crystal  space group  case  theory  result
B3P2As  P3m1  -  PET-OMAD-S (machine-learned potential)  cell volume per atom 12.2 Å³ per atom
CuO (cupric oxide)  R3m  (0001) biaxial strain, ε_∥ = +2.4%, ε_⊥ = 0  WC  D(E) averaged from about 0.2 eV below to about 0.2 eV above E_F 1.261 states/eV per atom
ordered Ba0.5Sr0.5PbSe2  P2/m  -  LDA  electron effective mass 0.20 m₀
SrAu2In2  P4/nmm  -  r²SCAN  calculated density 9.443 g/cm³; average nearest-neighbor distance 2.908 Å; unit cell dimension a 4.730 Å; c lattice constant 11.18 Å; mean first-shell distance ⟨R⟩ for the In site 2.764 Å